Crystal & Space group & System & Theory & Remark & Result \\
\hline
hexagonal PrNiIn & P$\bar{6}$2m & - & r2SCAN & - & Δa/a$_0$ in percent at a ΔV/V$_0$ of 1% 0.35; percent change in lattice parameter c per 1% change in volume 0.30 \\
orthorhombic NaLi$_2$PO$_4$ & Pnma & holes & r2SCAN + SOC & The holes are so heavy that they may hop rather than move in bands, which the calculation assumes & 300 K Seebeck coefficient when doped to 1e+18 carriers per cubic centimeter 769 uV/K; 300 K Seebeck coefficient when doped to 1e+19 carriers per cubic centimeter 571 uV/K; 300 K Seebeck coefficient when doped to 1e+20 carriers per cubic centimeter 373 uV/K; 300 K Seebeck coefficient when doped to 1e+21 carriers per cubic centimeter 180 uV/K \\
monoclinic Cu$_2$Al$_2$TeS$_3$ & C2 & holes & r2SCAN + SOC & - & 600 K Seebeck coefficient when doped to 1e+18 carriers per cubic centimeter 701 uV/K; 600 K Seebeck coefficient when doped to 1e+19 carriers per cubic centimeter 504 uV/K; 600 K Seebeck coefficient when doped to 1e+20 carriers per cubic centimeter 317 uV/K; 600 K Seebeck coefficient when doped to 1e+21 carriers per cubic centimeter 165 uV/K \\
tetragonal Sr$_2$Cu$_3$O$_4$Cl$_2$ & I4/mmm & T = 600 K & r2SCAN & - & κ$_L$,a 2.8 W/(m·K); lattice contribution to the b-axis thermal conductivity 2.8 W/(m·K); c-axis phonon thermal conductivity k$_{ph}$ 0.68 W/(m·K) \\
Zr9S2 & I41/amd & at 600 K & r2SCAN & - & phonon frequency below which 50% of the heat is carried for a grain size of 100 nm 53 cm^-1; phonon frequency below which 90% of the heat is carried for a grain size of 100 nm 131 cm^-1 \\
monoclinic CaIn$_2$F$_8$ & C2/m & holes & HSE06 + SOC & The holes are so heavy that they may hop rather than move in bands, which the calculation assumes & 300 K Seebeck coefficient when doped to 1e+18 carriers per cubic centimeter 819 uV/K; 300 K Seebeck coefficient when doped to 1e+19 carriers per cubic centimeter 621 uV/K; 300 K Seebeck coefficient when doped to 1e+20 carriers per cubic centimeter 423 uV/K; 300 K Seebeck coefficient when doped to 1e+21 carriers per cubic centimeter 227 uV/K \\
monoclinic Tl$_2$Sc$_2$TeS$_6$ & C2/m & - & r2SCAN+rVV10 & - & rms atomic displacement of thallium per Cartesian direction at 298 K 0.167 angstrom; rms atomic displacement of scandium per Cartesian direction at 298 K 0.108 angstrom; rms atomic displacement of tellurium per Cartesian direction at 298 K 0.106 angstrom; rms atomic displacement of sulfur per Cartesian direction at 298 K 0.110 angstrom \\
monoclinic Mg$_2$CdSe$_3$ & Cc & - & r2SCAN and r2SCAN+rVV10 & - & index of refraction for b-polarized light 2.194; refractive index for light polarized at θ = 83° from z and φ = 180° from x 2.196; refractive index for light polarized at θ = 7° from z and φ = 0° from x 2.200 \\
tetragonal SmRuAsO & P4/nmm & - & r2SCAN & without LO-TO splitting & highest optical phonon frequency at Γ 479 cm^-1 \\
BaZr(AsO4)2 & C2/m & holes & HSE06 + SOC & - & 900 K Seebeck coefficient when doped to 1e+18 carriers per cubic centimeter 836 uV/K; 900 K Seebeck coefficient when doped to 1e+19 carriers per cubic centimeter 637 uV/K; 900 K Seebeck coefficient when doped to 1e+20 carriers per cubic centimeter 439 uV/K; 900 K Seebeck coefficient when doped to 1e+21 carriers per cubic centimeter 243 uV/K \\
monoclinic Ag$_2$In$_2$Te$_3$S & C2 & - & r2SCAN+rVV10 and r2SCAN & signs depend on the cell's orientation & piezoelectric stress coefficient e$_{14}$ -0.01 C m⁻²; piezoelectric stress coefficient e$_{16}$ -0.12 C m⁻²; piezoelectric stress coefficient e$_{21}$ -0.05 C m⁻²; piezoelectric stress coefficient e$_{22}$ 0.06 C m⁻²; piezoelectric stress coefficient e$_{23}$ 0.26 C m⁻²; piezoelectric stress coefficient e$_{25}$ 0.09 C m⁻² \\
NaMg4V3O12 & I-42d & - & r2SCAN & signs depend on the cell's orientation & second-order NLO tensor element d$_{14}$ -1.08 pm/V \\
monoclinic Ca$_5$MgS$_6$ & C2/m & - & r2SCAN & - & rms atomic displacement of calcium per Cartesian direction at 298 K 0.089 angstrom; rms atomic displacement of magnesium per Cartesian direction at 298 K 0.114 angstrom; rms atomic displacement of sulfur per Cartesian direction at 298 K 0.087 angstrom \\
tetragonal Sr$_2$Ti$_2$As$_2$OF$_2$ & I4/mmm & - & r2SCAN & - & mean coefficient of linear thermal expansion at 1000 K 11.8 ppm/K; mean coefficient of linear thermal expansion at 1300 K 11.9 ppm/K \\
Ba4BiSbO & I4mm & - & r2SCAN+rVV10 and r2SCAN & - & averaged LO-phonon energy E$_{LO}$ 20 meV \\
orthorhombic BaSn$_3$Te$_4$ & Cmmm & holes & r2SCAN + SOC & The undoped crystal's own electrons and holes change the coefficient by 10 μV/K or more up to 10¹⁸ per cm³ at 600 K and up to 10¹⁹ at 900 K, and the second set's often at heavier doping and lower temperature too. Those values, of which some even have their sign reversed, hang on the gap, and on giving electrons and holes the same relaxation time. r2SCAN usually makes a gap too narrow. HSE06 gives these bands a gap of 0.41 eV & peak thermoelectric power factor per relaxation time at 300 K for a thermopower magnitude of 100 μV/K or more 18 ×10¹⁰ W/(m K² s) \\